Computed values

TaRu2In in Fm-3m by PBEsol+DMFT → largest lasting moment of a d shell in the paramagnet 0.025 μB, largest instantaneous moment of a d shell 1.460 μB, mass enhancement of the quasiparticles 1.152